[r2SCAN+rVV10] Sc4AsTe3 in Cmmm: shear modulus = 43 GPa, Young's modulus = 107 GPa
[r²SCAN] cubic Fe₆₄RhSi₆₃ in Pm-3m: formation energy = -0.26 eV per atom
[r2SCAN+rVV10] (0 0 1)-oriented monoclinic VS₃ surface in P2₁/m: ionization potential = 5.21 eV
[r²SCAN] orthorhombic Lu₂Mo₃O₁₂, P at an interstitial site (Pᵢ) (remark: with the framework broken): binding energy of one added P atom = -2.48 eV
[r2SCAN+rVV10] (1 0 0)-oriented orthorhombic Sb₂TeS₂ surface in Pnma: surface energy = 0.17 J/m²
[r2SCAN+U] Lu2WO6 in P2/c: net magnetic moment = 0.00 μB per atom
[evGW0] triclinic Sr₃Al₃N₅ in P-1: calculated band gap = 3.92 eV
[r²SCAN] Zr5TiN6 in C2/m: density = 6.97 g/cm³, energy above competing phases = 44 meV/atom, cohesive energy = 7.06 eV/atom, states at Fermi level = 0.36 per eV per atom
[r²SCAN] (1 0 1)-oriented tetragonal In₂TeO₆ surface in P4₂/mnm: surface energy = 1.35 J/m²
[r²SCAN] (3 1 0)-oriented tetragonal Hf₅BN₄ surface in I4/m: work function = 2.64 eV
[r²SCAN] (0 0 1)-oriented monoclinic La₂Fe₂P₂N surface in C2/m: surface energy = 0.85 J/m²
[HSEsol] Mg12Cd4Te15Se in R3m: calculated band gap with spin-orbit coupling = 2.36 eV, density = 4.31 g/cm³, energy above competing phases = 11 meV/atom
[r²SCAN] monoclinic Y₂PtGa₃ in Cm: shear modulus = 53 GPa, Young's modulus = 134 GPa
[r²SCAN] orthorhombic KCuO in Cmcm: net magnetic moment = 0.00 μB per atom
[r²SCAN] beta-Rh₂As: bulk modulus = 205 GPa
[an optimally tuned hybrid with spin-orbit coupling] tetragonal ZnGeTeO₆ in P4₂nm: calculated band gap = 3.48 eV